Computed values

r²SCAN (VASP) run on SiC in P63mc, one Si atom replacing C at a (6,2) stacking fault (double Shockley type) on the (0001) plane, 4H, Zhdanov notation read toward the Si face, charge state 0, relative to the same defect on the bulk cubic site (remark: not checked against measurements) finished: site energy at 0.9 Å from the fault center toward the cation face (cubic stacking) = 0.029 eV, site energy at 1.6 Å from the fault center toward the anion face (cubic stacking) = 0.029 eV, site energy at 3.5 Å from the fault center toward the cation face (cubic stacking) = 0.032 eV, site energy at 4.1 Å from the fault center toward the anion face (cubic stacking) = 0.021 eV, site energy at 13.5 Å from the fault center toward the cation face (hexagonal stacking) = 0.040 eV